Calculated properties

With HSE06, we obtain for the zinc–vacancy pair in diamond cubic elemental silicon (Fd-3m) (charge -1, spin 1/2, about Cs symmetry, nucleus: Si with 3 Si at 2.36 to 2.39 Å and 1 Zn at 2.78 Å, with the most spin) (remark: the isotropic part lacks core polarization) an A_iso(²⁹Si) of -265 MHz and a b(²⁹Si) (A∥ = a + 2b) of -22.6 MHz.